Computed values

Task: estimate the r²SCAN result for an O atom (neighbours Ga at 1.88 Å (which has 5 O), Ga at 1.92 Å (5 O), Ga at 1.92 Å (5 O)) in amorphous In-Ga oxide (In:Ga = 1:5) (defect-free, quenched sample 7) (remark: not checked against measurements; a learned potential made the glass).
Answer: O 1s XPS binding energy shift (initial-state approximation) referenced to the mean of all O sites in the defect-free film -0.46 eV

Task: estimate the r²SCAN result for an O atom (bonded to 4 In; 3.28 Å from the defect) at an O vacancy holding one H (charge -1; as H on metal; the missing O was bonded to 3 In and 1 Zn; nearest metals In at 1.9 Å, Zn at 2.2 Å, In at 2.3 Å, In at 2.5 Å and Ga at 3.2 Å) in amorphous 4:1:1 indium-gallium-zinc oxide (remark: not checked against measurements; a learned potential made the glass; it may ionize in a larger cell; metals trap two of the electrons, and in HSE06 such forms are almost never as stable as charge +1; without the cell's charged background, about 0.2 eV higher per unit of positive charge; with the core hole its sign may differ).
Answer: O 1s XPS binding energy shift (initial-state approximation) referenced to the mean of all O sites in the defect-free film -0.12 eV and initial-state O 1s core-level shift (CLS) from the same atom's binding energy in the pristine structure -0.11 eV